Simulation summary

According to r²SCAN, tetragonal AlMoTi$_2$ (space group P4/mmm) has a mass density of 5.66 g/cm³, an energy above the convex hull of competing phases of -17 meV/atom, a crystal binding energy relative to isolated atoms of 5.01 eV per atom and a D(E$_F$) of 0.58 per eV per atom.
According to r²SCAN, Mg2NBr (space group R-3m) has a mass density of 3.88 g/cm³, an energy above the convex hull of competing phases of 79 meV/atom and a crystal binding energy relative to isolated atoms of 3.53 eV per atom.
According to an optimally tuned hybrid (PBE-based, with a spin-orbit correction), orthorhombic Cs₂ZnBrCl₃ (space group Pnma) has a calculated difference between the minimum direct gap and the fundamental gap with the optimally tuned hybrid functional of 0.00 eV.
According to r2SCANh, rhombohedral AcTlSe$_2$ (space group R$\bar{3}$m) has a magnetization M of 0.00 μ_B/atom.
At the r2SCAN+rVV10 level, monoclinic As$_2$O$_2$Cl$_6$ (space group C2/m) shows a mass density of 2.58 g/cm³, an energy above the convex hull of competing phases of 21 meV/atom and a crystal binding energy relative to isolated atoms of 2.79 eV per atom.
According to r2SCAN+rVV10, monoclinic Y$_3$O$_3$ICl$_2$ (space group C2/m) has an enthalpy of formation of -3.33 eV per atom.
According to r2SCAN+U+rVV10, molysite (FeCl3) (space group R-3) has an E$_{exf}$ of 12.4 meV Å⁻².
According to r²SCAN, orthorhombic Rh$_2$CuO$_6$ (space group Pnnm) (spin polarization neglected) has a bulk modulus K of 192 GPa.
Experiment gives NaMnF3 (distorted perovskite, Pnma) a refractive index of 1.425 (at 589 nm). At the r2SCAN+U with independent particles and HSE06's gap, at long wavelengths level, orthorhombic sodium manganese trifluoride (space group Fddd) (gap: HSE06, wavelength: 589, thickness: 500) shows an index of refraction n(λ → ∞) at the independent-particle level of 1.39 and an independent-particle birefringence Δn in the long-wavelength limit of 0.015.
At the r²SCAN level, tetragonal PdBaGe$_2$As (space group I4mm) shows an average volume per atom of 22.0 Å^3/atom.
According to GGA-PBE, monoclinic Cr$_2$Ho$_2$C$_3$ (space group C2/m) has a bulk modulus K of 161 GPa.
At the G0W0@HSE06 level, orthorhombic ScZnCsS$_3$ (space group Cmcm) (start: HSE06) shows a smallest direct quasiparticle gap from G0W0 on top of HSE06 of 4.14 eV and a smallest vertical gap relative to the band gap E$_g$, both from HSE06-based G₀W₀ of 0.06 eV.